First-principles data

DFT-r2SCAN gives orthorhombic PrMgRh (Pnma) an elastic constant (C11) of 117 GPa, an elastic constant (C12) of 65.7 GPa, an elastic constant (C13) of 47.9 GPa, an elastic constant (C22) of 105 GPa, an elastic constant (C23) of 68.1 GPa and an elastic constant (C33) of 109 GPa.